Simulation summary

1. Zn$_2$InGaO$_5$ in P6$_3$/mmc, #194: GGA-PBEsol heat of formation -1.68 eV atom⁻¹
2. LaBi$_2$TiO$_6$ in R3, #146: LDA (remark: doubtful: it includes the strain energy of another functional's geometry) heat of formation -2.39 eV atom⁻¹
3. HfTiC2 in Pmmn: GGA-PBE heat of formation -0.88 eV atom⁻¹
4. PbCd$_4$Se$_5$ in C2/m, #12: r²SCAN heat of formation -0.67 eV atom⁻¹
5. Y$_3$ScAl$_2$N$_6$ in Pmmm, #47: r²SCAN heat of formation -1.51 eV atom⁻¹
6. Nb$_6$InSn in Pm-3, #200: GGA-PBE heat of formation -0.07 eV atom⁻¹
7. ordered K$_{0.25}$Li$_{0.75}$H$_2$N in I-4, #82: LDA (remark: doubtful: it includes the strain energy of another functional's geometry) heat of formation -0.63 eV atom⁻¹
8. MgAl2TiO6 in R-3: revPBE heat of formation -2.77 eV atom⁻¹
9. Ni$_2$CuPb in P3m1, #156: GGA-PBE heat of formation 0.20 eV atom⁻¹
10. Ge2SbAlS5 in P3m1: PET-OMat-S (machine-learned potential) (remark: doubtful: it includes the strain energy of another functional's geometry) heat of formation -0.40 eV atom⁻¹
11. orthorhombic perovskite SrZrO$_3$ in Pnma, #62: GGA-PBE (remark: doubtful: it includes the strain energy of another functional's geometry) heat of formation -3.26 eV atom⁻¹; vs experiment: formation enthalpy = -1778.2 kJ/mol (298 K)
12. ordered Ge$_{0.75}$Sn$_{0.25}$O$_2$ in C2/m, #12: GGA-PBE heat of formation -1.59 eV atom⁻¹
13. VSbS$_3$ in P3m1, #156: GGA-PBE (remark: doubtful: it includes the strain energy of another functional's geometry) heat of formation -0.43 eV atom⁻¹
14. AgAuSSe in R3m, #160: MACE-MPA-0 (machine-learned potential) heat of formation 0.11 eV atom⁻¹
15. ZnIn$_2$SnO$_6$ in P-6m2, #187: GGA-PBE heat of formation -1.37 eV atom⁻¹
16. ordered Ge$_{0.5}$Sn$_{0.5}$O in Pma2, #28: rev-vdW-DF2 heat of formation -1.33 eV atom⁻¹
17. Au$_4$Ag$_5$In$_3$ in P3m1, #156: GGA-PBEsol heat of formation -0.11 eV atom⁻¹
18. RuCoNiSi$_6$ in P3m1, #156: LDA (remark: doubtful: it includes the strain energy of another functional's geometry) heat of formation -0.47 eV atom⁻¹
19. InGa$_3$Al$_2$Sb$_6$ in Cm, #8: GGA-PBE heat of formation -0.15 eV atom⁻¹
20. TiTa2Si6 in C222: GGA-PBE heat of formation -0.52 eV atom⁻¹
21. ordered Al$_{1.5}$Ga$_{0.5}$O$_3$ in R3, #146: WC heat of formation -2.92 eV atom⁻¹
22. Mg$_2$HgIn$_2$Pb in Pm, #6: GGA-PBE (remark: doubtful: it includes the strain energy of another functional's geometry) heat of formation -0.05 eV atom⁻¹
23. Cs$_3$MnCo$_2$F$_9$ in P6$_3$/mmc, #194: PBE+U heat of formation -2.76 eV atom⁻¹
24. Hf4In2BO in P-3m1: r²SCAN heat of formation -0.90 eV atom⁻¹
25. Hf$_3$SnO$_8$ in I-42m, #121: SevenNet-l3i5 (machine-learned potential) heat of formation -3.00 eV atom⁻¹
26. Hf$_2$N$_2$O in Cmc2$_1$, #36: GGA-PBEsol (remark: doubtful) heat of formation -2.11 eV atom⁻¹
27. La$_2$ScAlO$_6$ in P4/mmm, #123: LDA heat of formation -3.75 eV atom⁻¹
28. TaN in P63/mmc: GGA-PBEsol heat of formation -1.15 eV atom⁻¹; vs experiment: TaN (hexagonal): formation enthalpy = -251 kJ/mol (298 K)
29. IrCuAl6 in P-6m2: revTPSS (remark: doubtful: it includes the strain energy of another functional's geometry) heat of formation -0.27 eV atom⁻¹
30. CuInI$_4$ in P-3m1, #164: MACE-MPA-0 (machine-learned potential) (remark: doubtful: it includes the strain energy of another functional's geometry) heat of formation -0.36 eV atom⁻¹
31. Pt$_2$AgNiSi$_4$ in Pm, #6: MACE-MPA-0 (machine-learned potential) heat of formation -0.37 eV atom⁻¹
32. Sr2VReS6 in Fm-3m: r²SCAN (remark: doubtful: it includes the strain energy of another functional's geometry) heat of formation -1.12 eV atom⁻¹